DFT results

When NaCrAs2O7 (C2) is calculated with r²SCAN+U, the formation energy is -1.79 eV per atom.

When Ta7Ir6 (R-3m) is calculated with r2SCAN meta-GGA, the permittivity at 633 nm (ε1) is 7.2 and the permittivity at 633 nm (ε2) is 26.